DFT results

According to r2SCAN on r2SCAN+rVV10 geometries, bulk polar orthorhombic (Pca21) HfO2 (remark: not checked against measurements) has an energy with respect to the bulk monoclinic (P21/c) phase of 61.7 meV per cation.